Calculated properties

3C-carborundum [F-43m], native carbon interstitial, in its lowest form at each charge by DFT-r2SCAN (remark: not checked against measurements) => lowest principal value of the elastic dipole (positive if it expands the crystal) (charge +1, Fermi level at the valence band top) 8.5 eV, middle principal value of the elastic dipole (positive if it expands the crystal) (charge +1, Fermi level at the valence band top) 18.3 eV, highest principal value of the elastic dipole (positive if it expands the crystal) (charge +1, Fermi level at the valence band top) 24.4 eV
monoclinic hafnium dioxide [P2_1/c], nitrogen–fluorine defect pair (N_O–F_O), in its lowest form at each charge by DFT-r2SCAN (remark: the supercell may bias an open shell's anisotropy; unreliable, as a carrier is only weakly bound; not checked against measurements) => lowest principal value of the elastic dipole (positive if it expands the crystal) (charge -1, Fermi level at the valence band top) 1.7 eV, middle principal value of the elastic dipole (positive if it expands the crystal) (charge -1, Fermi level at the valence band top) 2.2 eV, highest principal value of the elastic dipole (positive if it expands the crystal) (charge -1, Fermi level at the valence band top) 9.8 eV